Calculated properties

1. KBaMo6Se6 (space group P-6): r2SCAN ΔEf -0.92 eV per atom
2. L12 TiCo3 (space group Pm-3m), -1.5% uniaxial strain along [111]: TASK (remark: doubtful) magnetic moment per atom 0.70 μB per atom
3. Cd3 Hg2 S1 Se4 (space group R3m), +2% uniaxial strain along [0001]: MS-PBEl volume per atom 29.2 Å³ per atom
4. Ag3 Au1 La4 (space group P4/mmm), at 1 GPa: LAK calculated bandgap 0.00 eV
5. YB2C (space group Pmma), on the lattice of UB2C: PBEsol calculated bandgap 0.00 eV
6. Ga5 S1 Sb3 (space group P63/mcm): PET-OMAD-S (machine-learned potential) volume per atom 21.6 Å³ per atom
7. La1 Ni4 Si1 (space group Cmmm): PBEsol+SOC DOS within ~0.2 eV of EF 0.622 states/eV per atom
8. cubic perovskite PbZrO3: LDA+U average electron effective mass 0.27 m_0
9. Ag3 Cl7 Hf1 (space group Cm): SevenNet-l3i5 (machine-learned potential) (remark: doubtful: it relaxed to a cell whose proportions differ from the given one's by over 8%) ΔEf -1.10 eV per atom
10. C5FeO5 (space group C2/c): r2SCAN+D3(BJ) average electron effective mass 3.87 m_0
11. Al1 Ca2 Co1 O6 (space group C2/m): r2SCAN ΔEf -2.47 eV per atom
12. Al1 As1 Ga1 N1 (space group Pmm2), Pmm2 order with 44% unlike pairs: PBEsol ΔEf -0.38 eV per atom